{"formula": "LiCaBi", "sg": "Pnma, orthorhombic", "xc": "HSE06", "formation energy [eV atom⁻¹]": -0.93}
{"formula": "orthorhombic perovskite LaScO₃", "case": "gap: HSE06, wavelength: 589, thickness: 500", "xc": "r²SCAN", "calculated EP at the smallest direct gap [eV]": 0.40}
{"formula": "BaAlO(BO₃)", "sg": "C2/c, monoclinic", "case": "treated as non-magnetic", "xc": "r²SCAN", "formation energy [eV atom⁻¹]": -3.11}
{"formula": "layered perovskite Sr₂IrO₄", "xc": "r²SCAN", "crystallographic density Dx [g/cm3]": 7.38, "formation energy ΔEcp relative to the most competing phases [meV atom⁻¹]": 7, "cohesive energy per atom [eV atom⁻¹]": 5.35, "electronic DOS g(EF) [per eV per atom]": 0.33}